Calculated properties

CrMoFe (space group Cmmm) by PBEsol (remark: doubtful: the cell and its end members may not have kept one structure) → formation energy referenced to the Fmmm phases of Cr2Fe and Mo2Fe -2.130 meV atom⁻¹